When a substitutional Y impurity at the Si site in beta-silicon nitride (P6_3/m) is calculated with hybrid DFT (HSE06) (remark: this charge state isn't settled), the r_min(Y–N), charge state q = -3 is 2.10 Å and the displacement of Y from the lattice site in charge state -3 is 0.27 Å.